Calculated properties

When valence-band holes in cubic Ga4AsP3 (P-43m, #215) is calculated with r2SCAN+SOC, the Seebeck coefficient S at T = 300 K and doping concentration 1e+18 cm⁻³ is 477 μV/K, the Seebeck coefficient S at T = 300 K and doping concentration 1e+19 cm⁻³ is 286 μV/K, the Seebeck coefficient S at T = 300 K and doping concentration 1e+20 cm⁻³ is 131 μV/K and the Seebeck coefficient S at T = 300 K and doping concentration 1e+21 cm⁻³ is 42 μV/K.

When SrMnN3 (Cmcm) is calculated with r²SCAN, the volume is 13.6 Å³/atom.